Calculated properties

[rev-vdW-DF2] *CH3C(O)CHC(CH2)O → *CH3CCHC(CH2)O + *O on the Al/Co-terminated CoAl(110) facet (remark: the program warned about an electronic state): C-O distance in the transition state (breaking bond) = 1.95 Å, magnitude of the transition state's imaginary frequency (rigid slab) = 284 cm-1, net Bader charge on the adsorbate in the transition state = -2.69 e, zero-point correction to the forward barrier = -0.09 eV
[DFT-LDA] SrTiO3 (perovskite, 8 f.u. cell, 4 Ba in place of Sr), one quasi-random cell, stress-free, space group Cc (remark: not checked against measurements): calculated band gap = 1.9 eV
[DFT (r2SCAN)] amorphous phase of InGaZnO4 (3 K/ps quench), O atom (bonded to 3 In at 2.04 to 2.59 Å), quenched structure 1, no defects (remark: such values missed their lab check; a learned potential made the glass): quadrupole coupling C_Q of ¹⁷O = 5.17 MHz, field-gradient asymmetry η = 0.16
[r2SCAN-D4//ωB97X-D3(BJ)] the gas-phase dissociative electron attachment e⁻ + CH2=CHCN → C2H3⁻ + CN, parent molecule: acrylonitrile (remark: not checked against measurements): thermochemical threshold energy at 0 K = 5.04 eV
[DFT (r2SCAN)] zincblende indium phosphide (F-43m), substitutional Ir impurity at the In site, μ_tot(q = +1) = 1 μB, μ_tot(q = 0) = 2 μB (remark: the spin is unsure; such values missed their lab check): emission width at 0 K (electron capture at charge +1) = 0.12 eV, emission width at 0 K (hole capture at charge 0) = 0.12 eV
[HSE06 ΔSCF on r2SCAN+rVV10 geometries] β-Si3N4 (0001) with surface densities of 6.0 nm⁻² for NH2 and 6.0 nm⁻² for NH, Hf atom (in Cl3Hf; bonded to 3 Cl, and to 4 N of the surface) of the adsorbed product of the step N-H* + HfCl4 → N-HfCl3* + HCl, adsorbed at an areal density of 0.67/nm² (remark: its lab check passed, but had no case like this; its calibration, in a metal, may not carry over; the product may have lower forms; less sure, as electrons probably drifted into a level that the hole pulls down; less sure for a transition metal in a compound): core-level Hf 4f7/2 binding energy (from the vacuum level of the adsorbate-free surface, calibrated to one measured line) = 20.37 eV
[r2SCAN-D4//ωB97X-D3(BJ)] gas-phase dissociation Hacnac → CH3NHC(CH)CH3 + CH3CO, parent molecule: 4-methylamino-3-penten-2-one (remark: not checked against measurements): bond dissociation energy at 0 K = 4.48 eV
[optB88-vdW//r2SCAN+rVV10] amorphous WO3 with 4.1 OH/nm² (model of the native oxide on W), reaction O-H* + SiMe2(NMe2)2 → O-SiMe2(NMe2)* + HNMe2 (with further changes of bonds; SiMe2(NMe2)2 = bis(dimethylamino)dimethylsilane), slab cell with a surface area of 1.46 nm² (remark: r2SCAN+rVV10 missed its lab check on barriers; a lower path may exist; one patch of a glass that a learned potential made; other bonds change too; the saddle may be that of another motion): transition-state energy (relative to the separated reactants) = -1.44 eV, largest barrier from a minimum on the path itself = 0.29 eV
[transition-state theory on rev-vdW-DF2//r2SCAN+rVV10] amorphous TiO2 with 4.1 OH per nm², reaction [C2H5O]* + Ru(EtCp)2 → EtCp* + [C2H5O]Ru(EtCp) (Ru(EtCp)2 = bis(ethylcyclopentadienyl)ruthenium) at a full inhibitor layer of ethanol (bound by EtOH + OH* → C2H5O* + H2O; 4.1 per nm²), 1.46 nm² cell, gas at 10 Pa (remark: not checked against measurements; no saddle was found; one patch of a glass that a learned potential made; the products lie above the transition state; with estimated vibrations): log10 of the reaction probability per collision (250 °C) = -24.0
[ωB97M-V//ωB97X-D3(BJ)] gas-phase bond fission of MoOBr2 yielding MoOBr + Br (remark: not checked against measurements): bond dissociation energy at 0 K = 3.73 eV
[DFT-LDA] B3-type AlN with cation-site occupancies of 25% Mg and 25% Si, fully relaxed, single Al24Mg12Si12N48 SQS (remark: not checked against measurements): energy relative to the wurtzite phase = 48.7 meV per formula unit
[r2SCAN+rVV10 on rev-vdW-DF2 geometries] bare (111)-oriented copper surface, ordered monolayer of the thiol C7H8S (R-SH → RS* + ½ H2, R = benzyl), surface density 3.64 molecules per nm², 1 in each cell (remark: not checked against measurements): work function of the uncoated surface = 4.95 eV
[harmonic transition-state theory on rev-vdW-DF2] reaction SiF* + H* → HF* + Si* on Si/Ti-terminated C54-TiSi2(131) (axes a < b < c) (remark: this method missed its lab check on barriers; only an estimate, as no saddle converged): log10 of the forward rate constant in s⁻¹ (200 °C, per site at unit coverages) = 5.6, log10 of the forward rate constant in s⁻¹ (300 °C, per site at unit coverages) = 6.8, log10 of the forward rate constant in s⁻¹ (400 °C, per site at unit coverages) = 7.7, log10 of the backward rate constant in s⁻¹ (300 °C, per site at unit coverages) = 11.5
[LC-ωPBE-D3(BJ)/SMD//B3LYP-D4] hydrolysis of Ga(OH)2(H2O)–OGa(OH)2(H2O) (a cluster mimicking Ga2O3) at the Ga–O bond promoted by NH3(aq), 3 extra explicit H2O, [etchant] = 1 M, hydrolysis pathway (remark: this method missed its lab check; the metal has fewer neighbors than in many solids, so may react far more easily than its film; the metal may hold too few waters; ωB97M-V's barriers on metals are below measured ones; forms with a further bridge, which can be much lower, were left out): Gibbs energy barrier at 25 °C (largest rise from the reactants or any minimum reached first) = 34.0 kJ/mol, log10 of the Eyring rate per bond in s⁻¹ (25 °C, 1 mol/L of etchant) = 6.8
[rev-vdW-DF2 on r2SCAN+rVV10 geometries] borophosphosilicate glass with three B and two P to 14 Si (modelled as Si28B6P4O75), reaction Si-O + H2O → Si-OH + H-O of one molecule with one Si-O bond, at one 1.62 Å bond picked for a low transition state, with the attacked Si bonded to 4 O, and the leaving O to 2 Si at an angle of 144° to the bond (remark: the same calculation in r2SCAN+rVV10 missed its lab check on reaction energies; the glass is a bond-switching model): reaction energy (from the free gas and the empty glass, negative if favourable) = -0.32 eV
[rev-vdW-DF2] MoCl5 on unpassivated NiAl(110), molecular adsorption, coverage 1.08 nm⁻²: shortest bond from adsorbate Mo to surface Ni = 2.53 Å